Simulation summary

AsPd8V2 [Immm] / r2SCAN / resistivity times mean free path along worst axis 43.8 ×10⁻¹⁶ Ω m²
Cr2GeNi9 [P4/mmm] / r2SCAN / resistivity times mean free path along worst axis 17.4 ×10⁻¹⁶ Ω m² / spin polarisation of current 33 %